Simulation summary

- tetragonal MgZn4SSe4 (space group #119): DFT (PBEsol) elastic constant C13 52.70 GPa, elastic constant C33 86.30 GPa, elastic constant C44 32.61 GPa, Poisson's ratio (Hill average) 0.325, longitudinal speed of sound in a polycrystal 4.552 km/s, transverse speed of sound in a polycrystal 2.318 km/s